Compound, Space group, System, Method, Remark, Result
Ru, P63/mmc, "ordered alloy with V on 1 of 16 Ru sites, neutral Ru15V cell of symmetry P-6m2, in tension along [0001], other stresses relaxed", RPBE, -, σ_true at 11.2% tensile strain 37.4 GPa; σ_true at 12.5% tensile strain 36.6 GPa; σ_true at 15% tensile strain 34.9 GPa
cubic NiAl (nickel monoaluminide), "Pm3̄m, cubic", "in tension along [210], other stresses relaxed", RPBE, -, σ_true at 1% tensile strain 1.29 GPa; σ_true at 2.5% tensile strain 2.93 GPa; σ_true at 5% tensile strain 5.14 GPa; σ_true at 7.5% tensile strain 6.88 GPa; σ_true at 10% tensile strain 8.27 GPa; σ_true at 12.5% tensile strain 9.46 GPa
cubic SrF₂ (strontium difluoride), "Fm3̄m, cubic", "fluorite-type structure, in tension along [110], other stresses relaxed", r²SCAN, past the first instability in r2SCAN, σ_true at 30% tensile strain 11.5 GPa; σ_true at 32.5% tensile strain 11.2 GPa
W (wolfram), "Im3̄m, cubic", "ordered Se-for-W substitution (1 per 16 W sites), neutral W15Se cell of symmetry Pm-3m, in tension along [100], other stresses relaxed", RPBE, -, σ_true at 1% tensile strain 3.17 GPa; σ_true at 2.5% tensile strain 7.51 GPa; σ_true at 5% tensile strain 13.5 GPa; σ_true at 7.5% tensile strain 18.0 GPa; σ_true at 10% tensile strain 21.0 GPa; σ_true at 12.5% tensile strain 22.6 GPa
cubic NbN (niobium mononitride), "Fm3̄m, cubic", "in uniaxial strain normal to (110), lateral lattice held", GGA-PBEsol, "in r2SCAN the structure is unstable, or nearly so, even before it's strained", σ_true at 18% tensile strain 42.3 GPa; σ_true at 21% tensile strain 45.4 GPa; σ_true at 24% tensile strain 48.1 GPa; σ_true at 27% tensile strain 50.1 GPa; σ_true at 30% tensile strain 51.1 GPa; σ_true at 33% tensile strain 51.4 GPa